gaseous BMe2(OH2), name: aquadimethylboron
functional: r2SCAN-D4//ωB97X-D3(BJ)
remark: not checked against measurements
vertical ionization energy: 6.10 eV
adiabatic ionization potential: 4.75 eV
EA_ad (anion is a loosely bound fragment complex): 0.29 eV
VDE (anion optimizes to a loose complex of fragments): 0.73 eV